Simulation summary

rev-vdW-DF2 run on CF3C(O)O/Ru(0001) (remark: this method missed its lab check) finished: formation energy relative to H2O(g), CH4(g), HF(g) and H2(g) = 3.28 eV